DFT results

RbIrSe2 (space group P-3m1, no. 164) / r²SCAN+rVV10 shifted to the HSE06 gap / refractive index at 589 nm (across c) 3.54 / refractive index at 589 nm (along c) 2.87
Ba3Sr3Sb4As2 (space group P-62m) / r²SCAN + SOC / valence spin splitting 0.00 meV / conduction spin splitting 0.00 meV
Sr2LaZn3 (space group Cmmm, no. 65) / DFT-r2SCAN / states at the Fermi level per eV per atom of its element (Sr 4d) 0.62 / states at the Fermi level per eV per atom of its element (La 5d) 1.20 / states at the Fermi level per eV per atom of its element (La 4f) 0.16 / states at the Fermi level per eV per atom of its element (Zn 3d) 0.007
Ca3Mg7Ag4 (space group C2/m, no. 12) / DFT-r2SCAN / colour CIELAB (L*) 93 / colour CIELAB (a*) -1 / colour CIELAB (b*) 6 / colour CIELAB (C*) 6
Ta2Co3Ga (space group P63/mmc, no. 194) / DFT-r2SCAN / electrons per atom (filled shells, Ta 5d) 4.1 / band centre from the Fermi level (filled shells, Ta 5d) -2.25 eV / electrons per atom (filled shells, Co 3d) 7.7 / band centre from the Fermi level (filled shells, Co 3d) -2.93 eV / electrons per atom (filled shells, Ga 4s) 1.2 / band centre from the Fermi level (filled shells, Ga 4s) -7.77 eV
AgCu2AlSe4 (space group I-42m, no. 121) / DFT-r2SCAN / states at the Fermi level per eV per atom of its element (Ag 4d) 0.43 / states at the Fermi level per eV per atom of its element (Cu 3d) 0.84 / states at the Fermi level per eV per atom of its element (Al 3p) 0.068 / states at the Fermi level per eV per atom of its element (Se 4p) 1.00
LaRh6Sn4 (space group P-6m2, no. 187) / DFT-r2SCAN / states at the Fermi level per eV per atom of its element (La 5d) 0.39 / states at the Fermi level per eV per atom of its element (La 4f) 0.052 / states at the Fermi level per eV per atom of its element (Rh 4d) 0.44 / states at the Fermi level per eV per atom of its element (Sn 5s) 0.055 / states at the Fermi level per eV per atom of its element (Sn 5p) 0.16
BaAg2TiO4 (space group I222, no. 23) / DFT-r2SCAN / quadrupole coupling size (O) 2.56 MHz / highest NQR line (O) 0.758 MHz
ScCrAs2 (space group R-3m, no. 166) / DFT-r2SCAN / permittivity at 633 nm (ε1) 9.2 / permittivity at 633 nm (ε2) 16
YAg3Ti4O12 (space group Im-3, no. 204) / DFT-r2SCAN / interband ε2 (3 eV) 4.2 / interband ε2 (5 eV) 5.3
VRh2Cu (space group Pmmn, no. 59) / DFT-r2SCAN / mean interband ε2 from 800 to 2500 nm 54
Ta2Nb9 (space group C2/m, no. 12) / DFT-r2SCAN / wavelength (dip in reflectance) 580 nm / reflectance (dip in reflectance) 50 %